Simulation summary

Task: estimate the DFT-LDA result for Ag4Ca4Cl3ITe4 (space group Cm, monoclinic) (remark: doubtful: it includes the strain energy of another functional's geometry).
Answer: enthalpy of mixing ΔH_mix from the R-3m end members CaAgTeI and CaAgTeCl 27.39 meV per atom